Computed values

* Sc$_8$GeAs$_3$Se$_4$ (space group R$\bar{3}$m): r2SCAN meta-GGA interband ε2 (3 eV) 8.5, interband ε2 (5 eV) 9.2
* TiW$_5$ (space group Cmmm): r2SCAN meta-GGA interband ε2 (0.5 eV) 66, interband ε2 (0.75 eV) 44, interband ε2 (1 eV) 34, interband ε2 (1.25 eV) 33, interband ε2 (1.5 eV) 32, interband ε2 (2 eV) 23
* Pd$_6$GaAl (space group P4/mmm): r2SCAN meta-GGA interband ε2 (0.5 eV) 53, interband ε2 (0.75 eV) 28, interband ε2 (1 eV) 23, interband ε2 (1.25 eV) 26, interband ε2 (1.5 eV) 24, interband ε2 (2 eV) 33
* Sc$_2$PdAl$_3$ (space group R$\bar{3}$m): r2SCAN meta-GGA interband ε2 (0.5 eV) 67, interband ε2 (0.75 eV) 43, interband ε2 (1 eV) 32, interband ε2 (1.25 eV) 21, interband ε2 (1.5 eV) 26, interband ε2 (2 eV) 14